Calculated properties

PET-OMAD-S (machine-learned potential) run on orthorhombic CaCl2 in Pnnm, #58 finished: bulk modulus B0 = 30 GPa
MACE-MPA-0 (machine-learned potential) run on Al3CuTi2 in R-3m, #166, +2.25% biaxial strain in the (11-20) plane (remark: without LO-TO splitting) finished: highest phonon wavenumber at q = 0 (without LO–TO splitting) = 436 1/cm
RPA@r2SCAN run on CoRuSc4 in I422, #97 finished: E_f = -0.29 eV/atom
DFT (r2SCAN) run on ScLa3S4 in Pm-3m, #221 finished: crystallographic density Dx = 5.094 g/cc, mean nearest-neighbour distance = 2.886 Å, unit cell dimension a = 5.772 Å, mean Sc–neighbor distance (6 nearest neighbors) = 2.886 Å, mean La–neighbor distance (6 nearest neighbors) = 2.886 Å
rVV10 run on Ga2SeS4 in C2/m, #12 finished: CBM effective mass = 0.29 m_e
DFT (PBEsol) run on La2GaSi2 in Immm finished: density of electronic states g(E) within roughly 0.2 eV on either side of the Fermi level = 0.751 states/eV per atom, Voigt–Reuss–Hill shear modulus = 40.97 GPa, Young's modulus E in the Hill approximation = 103.2 GPa, direction-averaged Drude plasma frequency = 3.643 eV, orientationally averaged ρλ figure of merit = 16.64 10⁻¹⁶ Ω m², ν_VRH = 0.259
rev-vdW-DF2 run on LuRh2PtB in P4/mmm finished: atomic volume = 14.6 Å³ per atom
DFT (r2SCAN) run on BaCdOS in P63mc finished: E_f = -1.91 eV/atom